| crystal | space group | system | method | remark | formation energy at the VBM for charge state +4 [eV] | formation energy at the VBM for charge state +3 [eV] | formation energy at the VBM for charge state +2 [eV] | formation energy at the VBM for charge state +1 [eV] | formation energy at the VBM for charge state 0 [eV] | formation energy at the VBM for charge state -1 [eV] |
|---|---|---|---|---|---|---|---|---|---|---|
| monoclinic NbLi3O4 | P2/c | Nb antisite on the Li site, site 2e at 0 0.09 0.25, in the growth that favours it most | r²SCAN with HSE06 band edges | further charges may be stable | -13.09 | -9.57 | -6.08 | -2.15 | 2.01 | 6.49 |